Simulation summary

[MS-PBEl] orthorhombic MgP₂ (#33): formation enthalpy = -0.5 eV per atom
[r2SCAN+rVV10] Y5ScSe3S3 (Cm): near-Fermi-level density of states (DOS, window half-width ≈ 0.4 eV) = 0.244 states/eV per atom, mixing enthalpy with respect to R3m Sc₂SeS and R3m Y₂SeS = 18.74 meV/atom
[r2SCAN] rhombohedral Pb₂ZnSnTe₄ (#166): lowest zone-center optical phonon frequency (negative if imaginary) = -44.40 cm⁻¹
[r2SCAN] orthorhombic NbAl₅ (#38): V/N = 16 Å3/atom
[HISS] orthorhombic MgGeAs₂ (#33): harmonic average of the effective mass of holes over crystal directions = 0.273 m_0
[PBEsol] Na4Ag2PSb (Amm2): lowest zone-center optical phonon frequency (negative if imaginary) = 60.25 cm⁻¹
[HSE06] triclinic NaAgHgGeSSe₃ (#1) (remark: without LO-TO splitting): highest-frequency Γ mode without LO–TO splitting = 368 cm⁻¹
[r2SCAN] tetragonal ordered Mg₀.₅Zn₀.₅S₀.₅Se₀.₅ (#115), +1% (001) biaxial strain: lowest zone-center optical phonon frequency (negative if imaginary) = 58.66 cm⁻¹, average ε_∞ = 4.892, directionally averaged long-wavelength refractive index = 2.212, birefringence (n_e − n_o) = -0.043
[HSE06] Rb2CuAuC4 (Pmmm): computed VBM–CBM gap = 3.1 eV
[LDA] cubic ZrW (#227): V/N = 18 Å3/atom
[r2SCAN] hexagonal Y₃CuSnS₇ (#173), +2% (0001) biaxial strain: lowest zone-center optical phonon frequency (negative if imaginary) = 52.59 cm⁻¹, average ε_∞ = 7.026, directionally averaged long-wavelength refractive index = 2.651, birefringence (n_e − n_o) = -0.015
[PBEsol] AgBSSe (I212121): static relative permittivity = 11
[MACE-MPA-0 (machine-learned potential)] tetragonal ordered LiIn₀.₅Al₀.₅S₂ (#82): G_VRH = 21.73 GPa, isotropic Young's modulus in the Voigt–Reuss–Hill (VRH) scheme = 55.77 GPa, elastic stiffness coefficient c11 = 60.93 GPa, elastic stiffness coefficient c12 = 29.34 GPa, elastic stiffness coefficient c13 = 36.89 GPa, elastic stiffness coefficient c33 = 58.70 GPa
[MACE-MPA-0 (machine-learned potential)] hexagonal Ti₆InSn (#187): bulk modulus B = 116 GPa
[PBEsol] triclinic Nb₂N₂SO (#2): mixing enthalpy with respect to P21/c NbNO and P21/c NbNS = 61.11 meV/atom
[r2SCAN+rVV10] tetragonal TiAlC₂ (#123): near-Fermi-level density of states (DOS, window half-width ≈ 0.2 eV) = 0.514 states/eV per atom, Fermi-surface average of v_F = 4.464 10⁵ m/s
[GFN1-xTB (tight binding)] α-Ti (P63/mmc), -1% uniaxial strain along [11-20]: lowest zone-center optical phonon frequency (negative if imaginary) = 150.9 cm⁻¹
[HSE06] Ba2RuZnO6 (Fm-3m), +2% uniaxial strain along [111] (remark: not the ground state): spin polarisation near the Fermi level = 100 %
[PBEsol] KRhSe2 (P-3m1): elastic-constant Debye temperature T_D = 277.7 K
[AM05] AgLaSn (I4/mmm) (remark: doubtful: the average over energy may be far from the value at the Fermi level itself, and can even change the other way): near-Fermi-level density of states (DOS, window half-width ≈ 0.2 eV) = 1.048 states/eV per atom
[rVV10] h-BN, uniaxially strained by +1.5% along [11̄00], zero transverse strain: energy relative to the unstrained structure = 5.390 meV/atom, uniaxial tensile stress (negative in compression) = 12.49 GPa
[HSE06] tetragonal VNi₂Si₃ (#115): elastic stiffness coefficient c33 = 265.0 GPa, elastic stiffness coefficient c44 = 43.18 GPa, VRH Poisson's ratio = 0.362, polycrystalline P-wave velocity = 6.936 km/s, polycrystalline transverse sound velocity = 3.222 km/s, elastic-constant Debye temperature T_D = 458.4 K
[PBEsol] triclinic MgCu₂SiS₂TeSe (#1) (remark: doubtful): harmonic average of the effective mass of holes over crystal directions = 0.472 m_0
[vdW-DF2] tetragonal GaB₂N₂P (#119): V/N = 10 Å3/atom